First-principles data

HSE06 on r2SCAN geometries predicts that a Zn atom (bonded to 4 O; 3.62 Å from the defect) at an O vacancy holding one H (charge -1; as H on metal; the missing O was bonded to 2 Ga and 1 Zn; nearest metals Ga at 1.8 Å, Zn at 2.0 Å, Ga at 2.8 Å, Zn at 3.1 Å and Zn at 3.6 Å) in reduced-density amorphous InGaZnO₄ (ρ = 5.24 g cm⁻³) (remark: such values missed their lab check; a learned potential made the glass; it may ionize in a larger cell; metals trap two of the electrons, and in HSE06 such forms are almost never as stable as charge +1) has a ⁶⁷Zn quadrupolar coupling constant C_Q of 31.2 MHz.